r2SCAN run on Sr2CuAu (space group P21/m) finished: Sr 4d contribution to N(E_F) in states per eV per Sr atom = 0.67, Cu 3d contribution to N(E_F) in states per eV per Cu atom = 0.057, Au 5d contribution to N(E_F) in states per eV per Au atom = 0.050
r2SCAN run on F2 Li5 P1 Se4 (space group Amm2) finished: mean Bader basin volume V_Bader of Li = 3.9 Å³, mean Bader basin volume V_Bader of P = 14.6 Å³, mean Bader basin volume V_Bader of Se = 36.3 Å³, mean Bader basin volume V_Bader of F = 21.0 Å³
r2SCAN run on Co1 Ga1 V1 (space group P6_3/mmc) finished: intensity reflection coefficient at 450 nm = 49 %, intensity reflection coefficient at 550 nm = 61 %, intensity reflection coefficient at 633 nm = 67 %, intensity reflection coefficient at 650 nm = 67 %
r2SCAN run on Ga16 Ir7 Sc6 (space group Fm-3m) finished: electronic density of states N(E_F) with SO coupling = 0.38 per eV per atom
r2SCAN shifted to the HSE06 gap run on As3 Ca2 (space group P2/c) finished: n(0) = 3.73, high-frequency dielectric constant = 13.9, 589 nm refractive index = 3.78, zero-frequency electronic birefringence Δn(0) = 0.338, refractive-index anisotropy at 589 nm = 0.566, threshold energy for direct absorption of 1 per micrometer = 1.06 eV
r2SCAN+rVV10 run on As2 Br12 Cs5 (space group R-3m) finished: Fermi-level density of states = 0.49 per eV per atom
r2SCAN+U run on La2 Ni1 O6 Ru1 (space group R-3) finished: mean Bader basin volume V_Bader of La = 17.5 Å³, mean Bader basin volume V_Bader of Ni = 8.3 Å³, mean Bader basin volume V_Bader of Ru = 10.3 Å³, mean Bader basin volume V_Bader of O = 11.5 Å³
r2SCAN run on Ag6 Au2 S1 Se3 (space group C2) finished: mean Bader charge on silver atoms = 0.36 e, mean Bader charge on gold atoms = -0.07 e, mean Bader charge on selenium atoms = -0.47 e, mean Bader charge on sulfur atoms = -0.64 e